Compound & Case & Theory & Remark & C 1s XPS binding-energy shift referenced to the 8-atom mean for C bonded to 3 H and N in gaseous Zr[N(CH3)2]4 [eV] \\
\hline
α-cristobalite SiO2(101) with 4.9 single silanols per nm² & C atom (in C6H18N3Zr; bonded to 3 H and N; one of 6 alike) of the adsorbed product of the step O-H* + Zr(NMe2)4 → O-Zr(NMe2)3* + HNMe2, coverage 0.61 per nm² & HSE06 ΔSCF on r²SCAN+rVV10 geometries & not checked against measurements; the product may have lower forms & -0.22 \\